DFT results

Rb$_4$NaCu$_3$F$_{12}$ (I4/mmm, No. 139)
functional: r2SCAN
distance to the next valence band of its spin: 0.00 eV

K$_4$IO$_5$ (I4, No. 79)
functional: r2SCAN
distance to the next valence band of its spin: 0.75 eV

La$_2$PaPuN$_6$ (P2$_1$/c, No. 14)
functional: r2SCAN
distance to the next valence band of its spin: 0.00 eV

Sr2NiIrO6 (P21/c)
functional: r2SCAN+U
distance to the next valence band of its spin: 0.00 eV

Li$_3$Mg$_2$NpS$_6$ (C2/m, No. 12)
functional: r2SCAN
distance to the next valence band of its spin: 0.13 eV

Sr$_3$YCrO$_6$ (R$\bar{3}$c, No. 167)
functional: r2SCAN+U
distance to the next valence band of its spin: 0.00 eV

CsNiBr$_3$ (P6$_3$/mmc, No. 194)
functional: r2SCAN+U+rVV10
distance to the next valence band of its spin: 0.00 eV

MgV$_2$O$_5$ (Cmcm, No. 63)
functional: r2SCAN+U
distance to the next valence band of its spin: 0.00 eV

NiTi$_3$V$_2$(PO$_4$)$_6$ (R3, No. 146)
functional: r2SCAN+U
distance to the next valence band of its spin: 0.00 eV
distance to the valence top of the other spin: 1.85 eV

Na$_3$Ca$_2$PuO$_6$ (C2/m, No. 12)
functional: r2SCAN
distance to the next valence band of its spin: 0.00 eV

Mg$_3$CoBr$_8$ (R$\bar{3}$m, No. 166)
functional: r2SCAN+U+rVV10
distance to the next valence band of its spin: 0.13 eV

Tl$_2$VCl$_3$F (Immm, No. 71)
functional: r2SCAN+U+rVV10
distance to the next valence band of its spin: 0.00 eV

LaCuO$_3$ (Pnma, No. 62)
functional: r2SCAN
distance to the next valence band of its spin: 0.00 eV

Ba2CrZrO6 (I4/mmm)
functional: r2SCAN+U
distance to the next valence band of its spin: 0.00 eV

LiAc$_3$V$_2$O$_9$ (C2, No. 5)
functional: r2SCAN+U
distance to the next valence band of its spin: 0.06 eV

Cs$_3$EuF$_6$ (R$\bar{3}$m, No. 166)
functional: r2SCAN
distance to the next valence band of its spin: 0.00 eV
distance to the valence top of the other spin: 1.84 eV